Simulation summary

* rhombohedral Be2HgZn2Se5 (space group R3m), [11-20] axis strained uniaxially by +1.5%: EV93 hole eff. mass (directional harmonic avg.) 0.548 m0
* monoclinic C8H10S4 (space group P2_1): PBE0 calculated energy band gap 3.77 eV
* trigonal FeCo9Pt2 (space group P3m1), (11-20) biaxial strain, ε = +2%: TM calculated energy band gap 0.00 eV
* CaLaGaSn (space group Amm2): PET-OMat-S (machine-learned potential) cell volume per atom 29.7 Å3/atom